At the r²SCAN level, a neutral vacant N site (Va_{N}) (next to 2 In and 4 Sc) in ordered Sc0.75In0.25N (space group #139) (32-atom cell, from the pure elements) shows a defect formation energy of 2.71 eV.

According to SevenNet-0+D3(BJ) (machine-learned potential), the (11-20) surface of H2Cd2O2BrCl (space group P3m1) (3.7 Å film) has a surface energy of 0.37 J/m2.

According to HSE06@PBE, the (010) surface of RbInBr4 (space group P21/c) (3.6 Å film) has a computed smallest direct gap of 3.672 eV.

At the LDA level, Ge1 S1 Se1 (space group #46) (remark: doubtful: it includes the strain energy of another functional's geometry) shows an energy of formation of -0.24 eV/atom.

According to GLLB-SC, Ga3AlN4 (space group Cm) has a computed band gap of 4.14 eV. When Al0.25Ga0.75N (alloy, amorphous) is measured, the optical gap is 4.1 eV (film, from transmission cutoff near 300 nm, UV-visible transmission).

At the r²SCAN level, a (11-20)-oriented surface of rhombohedral Sb (space group #166) (8.7 Å film) (remark: doubtful) shows a density of states within about 0.2 eV of the Fermi level of 0.148 states/eV per atom.

According to PBEsol+D3(BJ), a 2D form of NaAgBi2Cl8 (sodium silver bismuth chloride) has an ionization energy of 6.06 eV.

At the PBEsol level, Zr-site Ta (Ta_{Zr}) in MgPbZr2S6 (magnesium lead zirconium sulfide) (space group #6) (1 in 6) shows a lattice constant a of 4.380 Å, a lattice constant b of 9.877 Å, a lattice constant c of 6.199 Å, a mean distance from the doped site to its 5 nearest neighbours of 2.403 Å and a change in volume per atom of -1.095 %.

At the PBEsol level, the (11-20) surface of KMgAs (space group P63mc) (8.9 Å film) shows an electron affinity of 2.05 eV.

At the PBE+D3(BJ) level, Hf3 S4 Se2 (space group #12) shows a hole mass (harmonic mean over directions) of 0.273 m_e, a shear modulus (Hill average) of 27.29 GPa and a Young's modulus (Hill average) of 65.93 GPa.

According to PET-OMAD-S (machine-learned potential), Ti2AgCu (space group P4mm) has an elastic constant C44 of 90.95 GPa.

According to LDA, a (110) film of FeAl (about 8 Å thick, with Sn for the outermost Al) has a density of states within about 0.2 eV of the Fermi level of 1.051 states/eV per atom, a spin polarisation near the Fermi level of -45.95 % and a largest spin moment on one atom of 2.192 μB.

At the MACE-MPA-0 (machine-learned potential) level, a (111)-oriented surface of Co (space group #225) (10.0 Å film) shows a surface energy of 2.26 J/m2. Experimentally, Co (Fm-3m) has a mean surface energy of 1.95 J/m² (solid at melting point).

According to PET-OMAD-S+D3(BJ) (machine-learned potential), CsRbPdBr3Cl3 (space group C2) has a shear modulus (Hill average) of 9.92 GPa, a Young's modulus (Hill average) of 25.26 GPa, a highest zone-centre vibration of the computed cell of 336.3 cm⁻¹, a Poisson's ratio (Hill average) of 0.274, a longitudinal speed of sound in a polycrystal of 2.649 km/s and a transverse speed of sound in a polycrystal of 1.478 km/s.

At the PBEsol level, a (11-20)-oriented surface of GaAl2As3 (gallium aluminum arsenide) (space group #156) (8.0 Å film) shows a mean distance to the nearest neighbour of 2.443 Å, a distance between the film's outermost nuclei of 6.551 Å and a shortest distance between two atoms of 2.429 Å.

At the WC level, a (100)-oriented surface of In2AlSb3 (indium aluminum antimonide) (space group #119) (4.5 Å film) shows an electron affinity of 3.63 eV.